First-principles data

LDA run on Hf₄GaGeC₂ (space group No. 187) finished: V/N = 15.4 Å3/atom
rev-vdW-DF2 run on ordered Hf₀.₄Zr₀.₆Se₀.₈Te₁.₂ (space group No. 8), [100] axis strained uniaxially by -1.5% finished: V/N = 27.9 Å3/atom
r²SCAN+rVV10 run on Ca2MnCl6 (space group R-3) finished: V/N = 25.7 Å3/atom
HSE06 run on MnOs4Co2Pd (space group I4/mmm) (remark: doubtful: the cell isn't fully relaxed) finished: V/N = 13.6 Å3/atom